Simulation summary

1. defect complex V_O + 2 H near the heterointerface of a monoclinic HfO2(001) film on amorphous SiO2, 2.5 Å into the monoclinic HfO2 from interface 1: r2SCAN (remark: one site in one model; a metastable level in HSE06; the same calculation in HSE06 missed its lab check) (+2/+1) charge transition level above the VBM of monoclinic HfO2 3.63 eV, (+1/0) charge transition level above the VBM of monoclinic HfO2 2.03 eV, (0/-1) charge transition level above the VBM of monoclinic HfO2 4.45 eV, (-1/-2) charge transition level above the VBM of monoclinic HfO2 4.39 eV